Calculated properties

Task: estimate the DFT (r2SCAN) result for ZrCaGe₂O₇ [C2, #5].
Answer: C46 26.0 GPa